| Crystal | Symmetry | System | Functional | Remark | Result |
|---|---|---|---|---|---|
| aminated monoclinic HfO2(001), with 3.8 bridging NH2 and 3.8 bridging OH per nm², then modified (NH2 replaced by Br: 0.9 per nm²) | - | recoil ejection of Br from the surface, outward normal impulse on the bromine atom, bound to 1 surface hafnium atom and recessed 0.19 Å from the highest atom, 1.06 nm² simulation cell at 0 K | r²SCAN molecular dynamics | not checked against measurements | estimated outward kinetic energy of the ejected Br atom after a recoil of 6.237 eV 0.42 eV; estimated outward kinetic energy of the ejected Br atom after a recoil of 7.352 eV 1.56 eV |
| C | Fd-3m | Ag on C's site, charge +1, spin 1, about C3v symmetry, nucleus: C with 4 C at 1.48 to 1.56 Å, 1.48 Å from the atom with the most spin, mean of 6 alike | hybrid DFT (HSE06) | - | isotropic ¹³C hyperfine coupling constant -7.74 MHz; dipolar part of the ¹³C hyperfine interaction, (A∥ − A$_{iso}$)/2 0.84 MHz; site spin magnetisation (Voronoi-cell integration) 0.007 electrons; integrated s spin density inside the atomic PAW sphere -0.002 electrons; N$_{p}$↑ − N$_{p}$↓ in the atom's PAW sphere -0.006 electrons |
| reaction Al(C2H5)2(acac)* → Al(C2H5)2* + acac* on Al/Cu-terminated θ-CuAl2(101) | - | acac: acetylacetonate | harmonic transition-state theory on rev-vdW-DF2 | this method missed its lab check on barriers; the barrier may be far too high, as the path may not begin at the reactant's lowest pose; DFT didn't follow the whole path | log10 of the rate constant of the forward reaction in s⁻¹ at 200 °C 5.9; log10 of the rate constant of the forward reaction in s⁻¹ at 300 °C 7.3; log10 of the rate constant of the forward reaction in s⁻¹ at 400 °C 8.3; common logarithm of the rate constant of the back reaction in s⁻¹ per site, at 300 °C and unit coverages 7.3; common logarithm of the reaction probability per molecule striking the surface from the gas at 300 °C -2.4 |
| hydrogen-covered silicon (110) | - | band of the Si-H stretch of SiH bonded to Ge and two Si (2 modes per cell) at the reacting site before the step H* + H* → H2(g) (at two bonded surface atoms (Si-H and Ge-H)), 1.3 nm² surface cell | r²SCAN+rVV10 | not checked against measurements | infrared band strength per cell for out-of-plane polarisation 21 km/mol |
| ordinary Si-Si bond with an additional fluorine atom close to the interface between SiO$_{2}$ and Si$_{0.5}$Ge$_{0.5}$(001) coherently strained to Si | - | in the Si$_{0.5}$Ge$_{0.5}$, 1.6 Å away from interface 1 | hybrid DFT (HSE06) | one site in one model; its depth differs with its charge | net spin magnetic moment in charge state -1 0.00 μB; shortest bond distance from the F atom, to a neighbouring Si, charge state -1 1.677 Å; IAO atomic charge of F for the defect in charge state -1 -0.58 e |
| layered hexagonal (held flat) AlN with Ca on 8.33% of the cation sites and Ti on 8.33% of the cation sites | - | clamped to the wurtzite phase's (0001) plane at -3% biaxial strain, one quasi-random Al40Ca4Ti4N48 cell | r²SCAN+rVV10 | - | mean q$_{B}$(Al) 2.51 e; mean q$_{B}$(Ca) 1.34 e; mean q$_{B}$(Ti) 2.05 e; mean q$_{B}$(N) -2.38 e |
| hexagonal La2O3 | P-3m1 | Co on La's site, charge -2, spin 1, about C1 symmetry, nucleus: Co with 3 O at 1.91 to 2.29 Å and 2 La at 3.08 to 3.10 Å, part of the defect and with the most spin | PBEsol on HSE06 geometries | - | site spin magnetisation (Voronoi-cell integration) 1.891 electrons |
| wurtzite AlN | P6$_{3}$mc, No. 186 | nearest-neighbor Li$_{Al}$–Ga$_{Al}$ pair, charge 0, spin 1, about Cs symmetry, nucleus: Al with 4 N at 1.86 to 1.89 Å, 1.89 Å from the atom with the most spin, mean of 2 alike | PBEsol on HSE06 geometries | the sign means little, as η is near 1 | ²⁷Al quadrupolar coupling constant 3.11 MHz |
| amorphous In-Ga-Zn oxide (In:Ga:Zn = 1:1:4) | - | O atom (bonded to 1 In and 2 Zn at 1.89 to 2.09 Å), defect-free, quenched sample 5 | HSE06 on r²SCAN geometries | such values missed their lab check; a learned potential made the glass | ¹⁷O quadrupole coupling constant (C_Q) 2.27 MHz |
| hexagonal GaN | - | nearest-neighbor v$_{Ga}$–S$_{N}$ pair, charge -1, spin 1/2, about C1 symmetry, nucleus: Ga with 3 N at 1.92 to 1.94 Å and 1 S at 2.27 Å, 5.27 Å from the atom with the most spin | DD-PBE0 on HSE06 geometries | - | ⁶⁹Ga quadrupolar coupling constant C$_{Q}$ 23.6 MHz; site spin magnetisation (Voronoi-cell integration) 0.007 electrons |
| the reaction CH3CH2I* → CH2CH2I* + H* on Ir(111) precovered with 3.1 acac per nm² | - | 1.61 nm² cell, acac: acetylacetonate | optB88-vdW//rev-vdW-DF2 | the same calculation in rev-vdW-DF2 missed its lab check on clean surfaces' barriers; the layer rearranges into a higher form than its reference, and a lower one may exist; an adsorbed state may be short-lived; the layer rearranges into a lower form than its reference; the layer has a lower arrangement that the search missed; the barrier may be too high, as the path starts above the reactants' lowest state; the search may have missed a lower arrangement of the layer | reverse reaction barrier with respect to separately adsorbed products 1.39 eV |
| initially clean amorphous InGaZnO$_{4}$ after adsorption of 6.0 HBr/nm² | - | removal of one surface atom as H2O(g), 1.16 nm² supercell | r²SCAN+rVV10 | not checked against measurements; a rebuilt layer, which a real surface needn't reach; an upper bound; one patch of a glass that a learned potential made | energy required for removal at the least strongly held site found, any ligands being taken from the surface 0.72 eV |
| interstitial O in amorphous Ga-Zn oxide (Ga:Zn = 1:5) | - | mean over sites | DFT (r2SCAN) | a learned potential made the glass; not checked against measurements; it may sooner change its charge at most sites; a lower hop is often missed | lowest single-hop barrier (charge 0, the O-O bond passes to another pair of O) 1.04 eV |
| MgAl$_{2}$O$_{4}$ spinel | Fd$\bar{3}$m, No. 227 | point defect Rh$_{Mg}$, growth conditions chosen to minimise the dopant's formation energy, chemical potentials of 0 eV (Rh) and -4.68 eV (Mg) referenced to the elements | r²SCAN with HSE06 band edges | not checked against measurements | E$_{form}$ at the VBM (q = +2) -1.85 eV; E$_{form}$ at the VBM (q = +1) -0.24 eV; E$_{form}$ at the VBM (q = 0) 2.25 eV; E$_{form}$ at the VBM (q = -1) 7.73 eV; E$_{form}$ at the VBM (q = -2) 14.53 eV; E$_{form}$ (E$_{F}$ at midgap) 2.25 eV |
| reaction Zr(N(CH3)2)4* → Zr(CH3NCH2)(N(CH3)2)3* + H* on Al-terminated D023-ZrAl3(110) | - | - | rev-vdW-DF2 | this method puts whole depositions too far uphill | surface reaction energy ΔE, each adsorbate in its own cell -0.27 eV |
| O vacancy with 2 added H atoms near the amorphous SiO$_{2}$/amorphous InGaZnO$_{4}$ interface | - | distance from interface 2 into the amorphous InGaZnO$_{4}$: 2.2 Å | DFT (r2SCAN) | one site in one model; a metastable level in HSE06; the glass itself may hold the carrier; the passivant doesn't stay bonded at the defect; includes a wider rearrangement of the stack; an unsure charge correction; the same calculation in HSE06 missed its lab check | thermodynamic charge-state transition energy (+3/+2) measured from the valence band top of amorphous InGaZnO$_{4}$ 1.03 eV |
| non-crystalline Al$_{3}$O$_{3}$N | - | one Kr atom, at rest in the deepest energy well of a single cell, centered 1.56 Å from the closest atom of the undisturbed matrix, with a closest contact of 2.78 Å between Kr and O | r²SCAN+rVV10 | a learned potential made the glass; bonds of the glass change | Bader effective charge of krypton -0.04 e; largest single-atom displacement of the glass network 1.35 Å; strain energy E$_{strain}$ of the host glass 0.88 eV; residual network strain energy once the penetrant is removed 0.47 eV |
| the reaction H2O2* + Cl* → OOH* + HCl* on Rh(111) precovered with 6.0 Cl per nm² | - | 1.01 nm² cell | RPBE//rev-vdW-DF2 | only an estimate, as no saddle converged; the clean surface's value is doubtful | coverage-induced shift of the transition-state energy from its clean-surface value, both relative to the gas phase 0.59 eV |
| shorted metal-ferroelectric-metal structure of Pca2_1 Hf$_{0.5}$Zr$_{0.5}$O$_{2}$(001) with N-terminated VN(111) as top and bottom electrodes | - | 8 cation layers, ordered alloy, rock-salt VN strained to match the film, abrupt interfaces, single domain, polarization referenced to cubic fluorite | PBEsol on r²SCAN+rVV10 geometries | the same calculation in HSE06 missed its lab check; an electrode reconstructed; sensitive to spin | electron Schottky barrier height with polarization pointing toward the interface 2.95 eV; hole injection barrier at the electrode to which the polarization points 1.16 eV |
| amorphous InGaZnO_x (In/Ga/Zn molar ratio 3/1/2) | - | H atom (neighbours Zn at 1.67 Å (which has 3 O), In at 1.96 Å (5 O); nearest O at 2.42 and 2.65 Å) at an O vacancy holding one H (charge -1; as H on metal; the missing O was bonded to 1 In and 2 Zn; nearest metals Zn at 1.8 Å, In at 1.9 Å, Zn at 1.9 Å, In at 3.1 Å and Ga at 3.5 Å) | HSE06 on r²SCAN geometries | such values missed their lab check, which had only other elements; a learned potential made the glass; it may ionize in a larger cell; metals trap two of the electrons, and in HSE06 such forms are almost never as stable as charge +1; the sign means little, as η is near 1 | ²H quadrupole coupling constant C_Q 0.041 MHz; electric-field-gradient (EFG) asymmetry η 0.85 |
| a-In-Ga-O (cation ratio In:Ga = 1:2) | - | O atom (bonded to 3 Ga at 1.88 to 1.93 Å), quenched structure 7, no defects | DFT (r2SCAN) | such values missed their lab check; a learned potential made the glass | ¹⁷O quadrupole coupling constant (C_Q) 6.42 MHz; electric-field-gradient (EFG) asymmetry η 0.26 |
| GaP(001) in its 2×4 mixed-dimer structure, otherwise bare | - | reaction AsH2C(CH3)3(g) + CH3* → AsHC(CH3)3* + CH4(g) (exchange with a surface group; the molecule's H atom bonds to the surface group's C atom, and the rest of the molecule stays on the surface) at a surface Ga atom, a neighbouring P is H-terminated, 2.36 nm² supercell | HSE06-D3(BJ)//r²SCAN+rVV10 | its k-points omit Γ, so the gap may be too wide | lowest unoccupied eigenvalue of the final-state slab (E$_{vac}$ = 0, any gas-phase product removed) -3.13 eV |
| amorphous In-Zn oxide (In:Zn = 1:5) | - | O atom (neighbours Zn at 1.96 Å (which has 5 O), Zn at 1.99 Å (4 O), Zn at 2.01 Å (4 O), In at 2.08 Å (4 O); 2.57 Å from the defect) at an O vacancy holding one H (charge -1; as H on metal; the missing O was bonded to 2 In and 1 Zn; nearest metals In at 1.7 Å, Zn at 1.8 Å, In at 2.6 Å, Zn at 2.8 Å and In at 3.0 Å) | DFT (r2SCAN) | such values missed their lab check; a learned potential made the glass; it may ionize in a larger cell; metals trap two of the electrons, and in HSE06 such forms are almost never as stable as charge +1 | ¹⁷O quadrupole coupling constant (C_Q) 1.27 MHz; electric-field-gradient (EFG) asymmetry η 0.21 |
| Cu | Fm$\bar{3}$m, No. 225 | Ag_Cu-B_i pair, periodic simulation cell of 108 sites | RPBE on rescaled r²SCAN geometries | not checked against measurements; the lone B has another site of nearly the same energy | E$_{bind}$ for the most energetically favourable geometry found (positive if bound) 0.080 eV |